Calculated properties

We ran PBEsol on Cu1 Ru3 Sc4 in Im-3m and found that its cell volume per atom is 16 Å3/atom.

When Cr3 Mo1 Ti2 in R-3m is calculated with OFR2, the cell volume per atom is 14 Å3/atom.

We ran LDA on B2 N1 Rh2 Sr1 in I4/mmm (at 2.5 GPa) and found that its cell volume per atom is 12 Å3/atom.

When Al2 As1 Bi3 Ga1 In1 in Pm (at 1 GPa) is calculated with Hartree-Fock, the cell volume per atom is 31 Å3/atom.